Simulation summary

We ran DFT (r2SCAN) on Lu2Nb3N (P4/nmm) and found that its D_calc is 9.89 g/cc, its energy relative to competing phases is 72 meV/atom, its cohesion energy is 6.08 eV per atom and its D(EF) is 0.99 per eV per atom.

When Ta3GeC2 (P6_3/mmc) is calculated with DFT (r2SCAN), the D_calc is 13.54 g/cc, the cohesion energy is 7.68 eV per atom and the D(EF) is 0.36 per eV per atom.